{"compound": "non-crystalline SiO2 carrying 4.1 OH per nm² of surface", "system": "C atom (bonded to 3 H and N; one of 4 alike) of intact adsorbed Hf(NEtMe)4, adsorbate coverage of 0.69 per nm²", "method": "HSE06 ΔSCF on r2SCAN+rVV10 geometries", "remark": "not checked against measurements; one small patch, and a learned potential made the glass; the surface is metastable, as it has a lower form; at best metastable, as a reacted form is lower", "C 1s CLS referenced to C bonded to 3 H and N in free Hf(NMeEt)4, average of 4 like atoms [eV]": 0.07}
{"compound": "amorphous HfO2 with 6.7 OH per nm²", "system": "C atom (bonded to 3 H and N; one of 10 alike) of intact adsorbed Ta(NMe2)5, coverage 0.84 per nm²", "method": "HSE06 ΔSCF on r2SCAN+rVV10 geometries", "remark": "not checked against measurements; one small patch, and a learned potential made the glass; a bond of the surface opens", "ΔEB(C 1s) relative to C bonded to 3 H and N in the free Ta(NMe2)5 molecule [eV]": -0.61}
{"compound": "adsorbate-free Ru(0001)", "system": "C atom (bonded to H, O and 2 C; one of 4 alike) of intact adsorbed Ti(OiPr)4, adsorbate coverage of 0.63 per nm²", "method": "PBEsol ΔSCF on r2SCAN+rVV10 geometries", "remark": "not checked against measurements", "core-level C 1s binding-energy shift (relative to C bonded to H, O and 2 C in gaseous Ti(OiPr)4, after adding the adsorbate-free surface's work function) [eV]": -0.50}